- amorphous phase of In-Ga-Zn-O with 1:3:6 cation stoichiometry, O atom (bonded to 2 Ga and 1 Zn; 3.42 Å from the defect) at an O vacancy with one H 3.7 Å away (charge -1; as H on metal; the missing O was bonded to 1 Ga and 3 Zn; the metals nearest to the vacant site are Ga at 1.3 Å, Ga at 1.7 Å, Zn at 2.3 Å, Zn at 3.3 Å and Zn at 3.4 Å): HSE06 on r2SCAN geometries (remark: such values missed their lab check; a learned potential made the glass; metals trap two of the electrons, and in HSE06 such forms are almost never as stable as charge +1) quadrupole coupling C_Q of ¹⁷O 5.95 MHz
- non-crystalline Ga₂O₃, O atom (neighbours Ga at 1.83 Å (which has 4 O), Ga at 2.01 Å (5 O), Ga at 2.10 Å (5 O); 2.22 Å from the defect) at an O vacancy (charge +2; the missing O was bonded to 3 Ga; nearest metals Ga at 1.8 Å, Ga at 2.5 Å, Ga at 2.5 Å, Ga at 2.5 Å and Ga at 3.1 Å): HSE06 on r2SCAN geometries (remark: such values missed their lab check; a learned potential made the glass; includes a lasting rearrangement of the glass) quadrupole coupling C_Q of ¹⁷O 6.15 MHz, field-gradient asymmetry η 0.42